First-principles data

When Ni3CrCa2P4 (space group P-4m2) is calculated with r²SCAN, the site-resolved magnetic moment (Ca) is 0.03 Bohr magnetons and the site-resolved magnetic moment (Cr) is 2.69 Bohr magnetons. When NbSr3O6 (space group P2_1/c) is calculated with r²SCAN, the site-resolved magnetic moment (Nb) is -0.03 Bohr magnetons. When CuPt2Fe (space group I4/mmm) is calculated with r²SCAN, the site-resolved magnetic moment (Fe) is 3.44 Bohr magnetons, the site-resolved magnetic moment (Pt) is 0.34 Bohr magnetons and the site-resolved magnetic moment (Cu) is 0.05 Bohr magnetons. When PuBaF6 (space group Fm-3m) is calculated with r²SCAN, the site-resolved magnetic moment (Pu) is 3.56 Bohr magnetons. When VNpKBr6 (space group P-31c) is calculated with r²SCAN+U, the site-resolved magnetic moment (Np) is 3.78 Bohr magnetons and the site-resolved magnetic moment (V) is 2.61 Bohr magnetons. When Pu2PdK3O9 (space group P-3m1) is calculated with r²SCAN, the site-resolved magnetic moment (Pd) is 0.37 Bohr magnetons and the site-resolved magnetic moment (Pu) is 2.28 Bohr magnetons. When PuCuH2Cl8 (space group P-1) is calculated with r²SCAN+U+rVV10, the site-resolved magnetic moment (Cu) is -0.59 Bohr magnetons and the site-resolved magnetic moment (Pu) is 3.87 Bohr magnetons. When Pt2Ti4O (space group Fd-3m) is calculated with r²SCAN, the site-resolved magnetic moment (Pt) is 0.04 Bohr magnetons. When Zn3Ni12Ti (space group P4/mmm) is calculated with r²SCAN, the site-resolved magnetic moment (Ti) is -0.15 Bohr magnetons. We ran r²SCAN+rVV10 on K3Sc3USe8 (space group R-3m) and found that its site-resolved magnetic moment (U) is 1.95 Bohr magnetons. When C16H14CoN8 (space group P21/c) is calculated with r²SCAN+rVV10, the site-resolved magnetic moment (Co) is 2.58 Bohr magnetons. When TaFe2Pd (space group P4/mmm) is calculated with r²SCAN, the site-resolved magnetic moment (Ta) is -0.70 Bohr magnetons, the site-resolved magnetic moment (Fe) is 2.16 Bohr magnetons and the site-resolved magnetic moment (Pd) is -0.08 Bohr magnetons. We ran r²SCAN on CoNi3Pd (space group P21/m) and found that its site-resolved magnetic moment (Co) is 2.08 Bohr magnetons and its site-resolved magnetic moment (Pd) is 0.24 Bohr magnetons. When Cd3La4Li (space group I4/mmm) is calculated with r²SCAN, the site-resolved magnetic moment (La) is 0.17 Bohr magnetons. We ran r²SCAN+rVV10 on C14H32B2CoO18 (space group P-1) and found that its site-resolved magnetic moment (Co) is 2.60 Bohr magnetons. When Pt12Fe3V (space group P4/mmm) is calculated with r²SCAN, the site-resolved magnetic moment (V) is 1.45 Bohr magnetons.